Computed values

CaAu10Sn (Pmmm) / DFT (r2SCAN) / D(E_F) 0.38 per eV per atom
PtRh2Te2 (Ibam) / DFT (r2SCAN) / 5p orbital population per Te atom (occupied states) 3.9 / E_F-referenced center of mass of the occupied Te 5p partial DOS -5.03 eV
Pd3S2 (R32) / DFT (r2SCAN) / width of the hyperbolic region 0.00 eV / interband ε_2 averaged over 800–2500 nm 40
lithium zirconium chloride (P-31c) / hybrid DFT (HSE06) / theoretical band-gap energy 4.83 eV